With DFT-HSE06, we obtain for a chemically disordered alloy of Cu1.75Ag0.25CdSiS4 (No. 31) a calculated bandgap of 2.3 eV.